* C$_{15}$H$_{13}$Cl$_2$N$_3$O$_5$ (Cc, no. 9): r2SCAN+rVV10 shifted to the HSE06 gap onset of direct absorption at 1 per μm 3.63 eV, calculated onset above band gap 0.01 eV, onset of direct absorption at 10 per μm 5.06 eV, direct absorption at 589 nm 0.00 per μm, efficiency of an ideal solar cell 0.5 μm thick by direct absorption 0.5 %
* t-lanthanum orthoniobate: r2SCAN shifted to the HSE06 gap onset of direct absorption at 1 per μm 5.86 eV, calculated onset above band gap 0.08 eV, onset of direct absorption at 10 per μm 5.96 eV, direct absorption at 589 nm 0.00 per μm, efficiency of an ideal solar cell 0.5 μm thick by direct absorption 0.0 %
* K$_3$Ca$_2$NpO$_6$ (C2/m, no. 12): r2SCAN shifted to the HSE06 gap onset of direct absorption at 1 per μm 3.44 eV, calculated onset above band gap 0.32 eV, onset of direct absorption at 10 per μm 5.58 eV, direct absorption at 589 nm 0.00 per μm, efficiency of an ideal solar cell 0.5 μm thick by direct absorption 0.9 %
* Fr$_2$CoO$_3$ (Cmcm, no. 63): r2SCAN+U shifted to the HSE06 gap onset of direct absorption at 1 per μm 3.02 eV, calculated onset above band gap 0.03 eV, onset of direct absorption at 10 per μm 3.10 eV, direct absorption at 589 nm 0.00 per μm, efficiency of an ideal solar cell 0.5 μm thick by direct absorption 4.3 %
* Cs$_2$TlSc$_3$F$_{12}$ (R$\bar{3}$m, no. 166): r2SCAN shifted to the HSE06 gap onset of direct absorption at 1 per μm 6.82 eV, calculated onset above band gap 0.27 eV, onset of direct absorption at 10 per μm 6.90 eV, direct absorption at 589 nm 0.00 per μm, efficiency of an ideal solar cell 0.5 μm thick by direct absorption 0.0 %
* LuOAt (P4/nmm, no. 129): r2SCAN+rVV10 shifted to the HSE06 gap onset of direct absorption at 1 per μm 3.71 eV, calculated onset above band gap 0.35 eV, onset of direct absorption at 10 per μm 4.21 eV, direct absorption at 589 nm 0.00 per μm, efficiency of an ideal solar cell 0.5 μm thick by direct absorption 0.5 %
* RaAm(CO$_3$)$_2$F (R$\bar{3}$m, no. 166): r2SCAN shifted to the HSE06 gap onset of direct absorption at 1 per μm 3.39 eV, calculated onset above band gap 0.17 eV, onset of direct absorption at 10 per μm 3.39 eV, direct absorption at 589 nm 0.00 per μm, efficiency of an ideal solar cell 0.5 μm thick by direct absorption 1.5 %
* high-temperature barium metagermanate: r2SCAN shifted to the HSE06 gap onset of direct absorption at 1 per μm 5.62 eV, calculated onset above band gap 0.13 eV, onset of direct absorption at 10 per μm 6.40 eV, direct absorption at 589 nm 0.00 per μm, efficiency of an ideal solar cell 0.5 μm thick by direct absorption 0.0 %
* bismuth sulphate (Bi$_2$(SO$_4$)$_3$) (R$\bar{3}$, no. 148): r2SCAN shifted to the HSE06 gap onset of direct absorption at 1 per μm 5.98 eV, calculated onset above band gap 0.00 eV, onset of direct absorption at 10 per μm 6.00 eV, direct absorption at 589 nm 0.00 per μm, efficiency of an ideal solar cell 0.5 μm thick by direct absorption 0.0 %
* Cs$_3$AgSe$_2$ (R$\bar{3}$c, no. 167): r2SCAN+rVV10 shifted to the HSE06 gap onset of direct absorption at 1 per μm 3.47 eV, calculated onset above band gap 0.68 eV, onset of direct absorption at 10 per μm 3.88 eV, direct absorption at 589 nm 0.00 per μm, efficiency of an ideal solar cell 0.5 μm thick by direct absorption 1.5 %
* dicesium sodium hexacyanocobaltate (Cs$_2$NaCo(CN)$_6$) (P2$_1$/c, no. 14): r2SCAN shifted to the HSE06 gap onset of direct absorption at 1 per μm 6.95 eV, calculated onset above band gap 0.08 eV, onset of direct absorption at 10 per μm 7.69 eV, direct absorption at 589 nm 0.00 per μm, efficiency of an ideal solar cell 0.5 μm thick by direct absorption 0.0 %
* C$_{10}$H$_{10}$FN$_2$O$_2$V (C2/c, no. 15): r2SCAN+rVV10 shifted to the HSE06 gap onset of direct absorption at 1 per μm 4.91 eV, calculated onset above band gap 0.04 eV, onset of direct absorption at 10 per μm 5.46 eV, direct absorption at 589 nm 0.00 per μm, efficiency of an ideal solar cell 0.5 μm thick by direct absorption 0.0 %
* C$_8$H$_8$ClNO (Cc, no. 9): r2SCAN+rVV10 shifted to the HSE06 gap onset of direct absorption at 1 per μm 4.60 eV, calculated onset above band gap 0.05 eV, onset of direct absorption at 10 per μm 4.63 eV, direct absorption at 589 nm 0.00 per μm, efficiency of an ideal solar cell 0.5 μm thick by direct absorption 0.0 %
* C$_{26}$H$_{24}$Cl$_2$CoN$_4$O$_8$ (P$\bar{1}$, no. 2): r2SCAN+rVV10 shifted to the HSE06 gap onset of direct absorption at 1 per μm 3.47 eV, calculated onset above band gap 0.02 eV, onset of direct absorption at 10 per μm 5.76 eV, direct absorption at 589 nm 0.00 per μm, efficiency of an ideal solar cell 0.5 μm thick by direct absorption 1.3 %
* PbHBrF$_2$ (P2$_1$/m, no. 11): r2SCAN shifted to the HSE06 gap+SOC onset of direct absorption at 1 per μm 3.92 eV, calculated onset above band gap 0.12 eV, onset of direct absorption at 10 per μm 4.07 eV, direct absorption at 589 nm 0.00 per μm, efficiency of an ideal solar cell 0.5 μm thick by direct absorption 0.1 %
* BaAsF$_5$ (Pbcm, no. 57): r2SCAN shifted to the HSE06 gap onset of direct absorption at 1 per μm 6.92 eV, calculated onset above band gap 0.18 eV, onset of direct absorption at 10 per μm 7.05 eV, direct absorption at 589 nm 0.00 per μm, efficiency of an ideal solar cell 0.5 μm thick by direct absorption 0.0 %
* NaNd3GeS7 (P63): r2SCAN shifted to the HSE06 gap (remark: 4f levels left out) onset of direct absorption at 1 per μm 3.37 eV, calculated onset above band gap 0.45 eV, onset of direct absorption at 10 per μm 3.60 eV, direct absorption at 589 nm 0.00 per μm, efficiency of an ideal solar cell 0.5 μm thick by direct absorption 2.2 %
* Bi2FeF8 (C2/m): r2SCAN+U+rVV10 shifted to the HSE06 gap onset of direct absorption at 1 per μm 4.61 eV, calculated onset above band gap 1.26 eV, onset of direct absorption at 10 per μm 6.20 eV, direct absorption at 589 nm 0.00 per μm, efficiency of an ideal solar cell 0.5 μm thick by direct absorption 0.1 %
* CoFe$_2$F$_8$ (I$\bar{4}$2m, no. 121): r2SCAN+U shifted to the HSE06 gap onset of direct absorption at 1 per μm 3.46 eV, calculated onset above band gap 0.11 eV, onset of direct absorption at 10 per μm 4.66 eV, direct absorption at 589 nm 0.00 per μm, efficiency of an ideal solar cell 0.5 μm thick by direct absorption 0.8 %
* Cs$_2$Rb$_3$TlF$_6$ (C2/m, no. 12): r2SCAN shifted to the HSE06 gap onset of direct absorption at 1 per μm 5.59 eV, calculated onset above band gap 0.01 eV, onset of direct absorption at 10 per μm 5.61 eV, direct absorption at 589 nm 0.00 per μm, efficiency of an ideal solar cell 0.5 μm thick by direct absorption 0.0 %
* MnSn$_2$F$_6$ (P$\bar{3}$m1, no. 164): r2SCAN+U+rVV10 shifted to the HSE06 gap onset of direct absorption at 1 per μm 4.16 eV, calculated onset above band gap 0.33 eV, onset of direct absorption at 10 per μm 4.91 eV, direct absorption at 589 nm 0.00 per μm, efficiency of an ideal solar cell 0.5 μm thick by direct absorption 0.0 %
* Er(IO$_3$)$_3$·2H$_2$O (P$\bar{1}$, no. 2): r2SCAN+rVV10 shifted to the HSE06 gap (remark: 4f levels left out) onset of direct absorption at 1 per μm 5.26 eV, calculated onset above band gap 0.07 eV, onset of direct absorption at 10 per μm 5.41 eV, direct absorption at 589 nm 0.00 per μm, efficiency of an ideal solar cell 0.5 μm thick by direct absorption 0.0 %
* BaGa2GeSe6 (P1): r2SCAN+rVV10 shifted to the HSE06 gap onset of direct absorption at 1 per μm 2.94 eV, calculated onset above band gap 0.16 eV, onset of direct absorption at 10 per μm 3.11 eV, direct absorption at 589 nm 0.00 per μm, efficiency of an ideal solar cell 0.5 μm thick by direct absorption 5.1 %
* Al2SiO5 (Pnnm): r2SCAN shifted to the HSE06 gap onset of direct absorption at 1 per μm 7.17 eV, calculated onset above band gap 0.34 eV, onset of direct absorption at 10 per μm 8.70 eV, direct absorption at 589 nm 0.00 per μm, efficiency of an ideal solar cell 0.5 μm thick by direct absorption 0.0 %
* C$_{10}$H$_{22}$PPt (P$\bar{1}$, no. 2): r2SCAN+rVV10 shifted to the HSE06 gap onset of direct absorption at 1 per μm 4.07 eV, calculated onset above band gap 0.03 eV, onset of direct absorption at 10 per μm 4.07 eV, direct absorption at 589 nm 0.00 per μm, efficiency of an ideal solar cell 0.5 μm thick by direct absorption 0.0 %
* Li6WN4 (P42/nmc): r2SCAN shifted to the HSE06 gap onset of direct absorption at 1 per μm 4.61 eV, calculated onset above band gap 0.31 eV, onset of direct absorption at 10 per μm 4.72 eV, direct absorption at 589 nm 0.00 per μm, efficiency of an ideal solar cell 0.5 μm thick by direct absorption 0.0 %
* vlasovite (Na$_2$ZrSi$_4$O$_{11}$) (C2/c, no. 15): r2SCAN shifted to the HSE06 gap onset of direct absorption at 1 per μm 6.94 eV, calculated onset above band gap 0.52 eV, onset of direct absorption at 10 per μm 7.31 eV, direct absorption at 589 nm 0.00 per μm, efficiency of an ideal solar cell 0.5 μm thick by direct absorption 0.0 %
* Lu$_3$SCl$_7$ (P3m1, no. 156): r2SCAN+rVV10 shifted to the HSE06 gap onset of direct absorption at 1 per μm 5.14 eV, calculated onset above band gap 0.18 eV, onset of direct absorption at 10 per μm 5.34 eV, direct absorption at 589 nm 0.00 per μm, efficiency of an ideal solar cell 0.5 μm thick by direct absorption 0.0 %
* K2PbCl8 (C2/m): r2SCAN+rVV10 shifted to the HSE06 gap onset of direct absorption at 1 per μm 2.88 eV, calculated onset above band gap 0.10 eV, onset of direct absorption at 10 per μm 3.03 eV, direct absorption at 589 nm 0.00 per μm, efficiency of an ideal solar cell 0.5 μm thick by direct absorption 5.6 %
* Ba2GdUO6 (C2/m): r2SCAN+U shifted to the HSE06 gap onset of direct absorption at 1 per μm 5.33 eV, calculated onset above band gap 1.49 eV, onset of direct absorption at 10 per μm 5.56 eV, direct absorption at 589 nm 0.00 per μm, efficiency of an ideal solar cell 0.5 μm thick by direct absorption 0.0 %
* La$_3$NBr$_6$ (Pbca, no. 61): r2SCAN+rVV10 shifted to the HSE06 gap onset of direct absorption at 1 per μm 4.40 eV, calculated onset above band gap 0.10 eV, onset of direct absorption at 10 per μm 4.71 eV, direct absorption at 589 nm 0.00 per μm, efficiency of an ideal solar cell 0.5 μm thick by direct absorption 0.0 %
* K2FeP2S6 (P21/c): r2SCAN shifted to the HSE06 gap onset of direct absorption at 1 per μm 3.99 eV, calculated onset above band gap 0.60 eV, onset of direct absorption at 10 per μm 4.17 eV, direct absorption at 589 nm 0.00 per μm, efficiency of an ideal solar cell 0.5 μm thick by direct absorption 0.2 %